According to r²SCAN+rVV10, YAlS3 (space group Ama2, #40) has a mean Bader basin volume (Y) of 14.3 Å³, a mean Bader basin volume (Al) of 5.4 Å³ and a mean Bader basin volume (S) of 34.2 Å³.
According to r²SCAN, lithium tetramolybdate (Li2Mo4O13) (space group P-1, #2) has a mean Bader basin volume (Li) of 3.1 Å³, a mean Bader basin volume (Mo) of 9.5 Å³ and a mean Bader basin volume (O) of 15.5 Å³.
At the r²SCAN level, Fe3RuIr4 (space group Pmma, #51) shows a mean Bader basin volume (Fe) of 9.5 Å³, a mean Bader basin volume (Ru) of 13.2 Å³ and a mean Bader basin volume (Ir) of 16.4 Å³.
At the r²SCAN+U level, Fe2(SO4)3 (space group P21/c) shows a mean Bader basin volume (Fe) of 7.5 Å³, a mean Bader basin volume (S) of 3.4 Å³ and a mean Bader basin volume (O) of 15.2 Å³.